β-Si$_{3}$N$_{4}$(0001) (NH$_{2}$: 6.0 nm⁻², NH: 6.0 nm⁻²), band of the N-H stretch of weakly hydrogen-bonded NH bonded to two Si (one mode per cell) at the reacting site before the step N-H* + SiMe3Cl → N-SiMe2Cl* + CH4, cell covering 1.5 square nanometres; PBEsol; d$_{avg}$ of the bonds involved in the stretching mode 1.040 Å
AlN(10$\bar{1}$0) slab with a single H adsorbed on every top-layer N and a single NH$_{2}$ on every top-layer Al, band of the Al-N stretch of NH2 bonded to Al (mixed with the motion of the slab's own bonds; the lower in wavenumber of 2 such; 2 modes per cell) at the reacting site before the step N-H* + Hf(NMe2)4 → N-Hf(NMe2)3* + HNMe2, cell covering 0.9 square nanometres; r²SCAN+rVV10; d$_{avg}$ of the bonds involved in the stretching mode 1.829 Å; interatomic force constant along the bond axis, from the Cartesian Hessian 15.4 eV/Å²; relative weight of the specified vibration in the band 68 %
2×1-reconstructed (100) face of silicon with each row consisting of identically oriented OH–Si–Si–H dimers, band of the symmetric C-H stretch of CH3 bonded to C (3 modes per cell) at the reacting site after the step O-H* + Hf(NEtMe)4 → O-Hf(NEtMe)3* + HNEtMe, cell covering 1.2 square nanometres; r²SCAN+rVV10 (remark: the product may have lower forms); d$_{avg}$ of the bonds involved in the stretching mode 1.094 Å; interatomic force constant along the bond axis, from the Cartesian Hessian 29.7 eV/Å²
a-SiO$_{2}$ (4.1 OH/nm²), band of the symmetric Si-Cl stretch of Cl bonded to Si (mixed with the motion of the slab's own bonds; skeletal bend at Si bonded to three Cl and O; one mode per cell) at the reacting site after the step O-H* + SiCl4 → O-SiCl3* + HCl, cell covering 1.5 square nanometres; PBEsol (remark: one small patch, and a learned potential made the glass; the product may have lower forms); d$_{avg}$ of the bonds involved in the stretching mode 2.036 Å
clean Ge(001)-(2×1) surface, band of the Ge-Si stretch of SiH2 bonded to Ge and Si (one mode per cell) at the reacting site after the step Si2H6(g) → Si2H5* + H* (at neighbouring atoms of two dimers in one row (bare Ge and bare Ge)), cell covering 2.6 square nanometres; PBEsol (remark: the product may have lower forms); d$_{avg}$ of the bonds involved in the stretching mode 2.383 Å
hydroxylated m-HfO$_{2}$(001) with 7.6 bridging OH/nm², band of the O-H stretch of OH bonded to two Hf (one mode per cell) at the reacting site before the step O-H* + SiMe3(NMe2) → O-SiMe3* + HNMe2, cell covering 1.1 square nanometres; r²SCAN+rVV10; d$_{avg}$ of the bonds involved in the stretching mode 0.961 Å; interatomic force constant along the bond axis, from the Cartesian Hessian 49.6 eV/Å²
OH-functionalized 4H-SiC(0001) with one group per top-layer Si atom, band of the O-H stretch of weakly hydrogen-bonded OH bonded to Si (one mode per cell) at the reacting site after the step O-H* + SiMe3(NMe2) → O-SiMe3* + HNMe2, cell covering 1.0 square nanometres; r²SCAN+rVV10 (remark: an idealized termination; the product may have lower forms); d$_{avg}$ of the bonds involved in the stretching mode 0.968 Å; interatomic force constant along the bond axis, from the Cartesian Hessian 46.3 eV/Å²; hydrogen-bonding distance r(H···O) 2.27 Å
bare Ru(0001), band of the S-C stretch of CH2 bonded to C and S (mixed with the skeletal bend at Ru bonded to 9 Ru and S; one mode per cell) at the reacting site after the step EtSH → SEt* + H* (EtSH dissociates at a bond to H), 1.0 nm² cell; rev-vdW-DF2 (remark: the product may have lower forms); d$_{avg}$ of the bonds involved in the stretching mode 1.853 Å
OH-terminated α-Al$_{2}$O$_{3}$(0001) with 15.3 bridging OH nm⁻², band of the antisymmetric Mo-F stretch of F bonded to Mo (4 modes per cell) at the reacting site before the step O-MoF5* + H2O → O-MoF4(OH)* + HF (earlier: MoF6 binds at O-H and loses F as HF), cell covering 1.4 square nanometres; rev-vdW-DF2; d$_{avg}$ of the bonds involved in the stretching mode 1.896 Å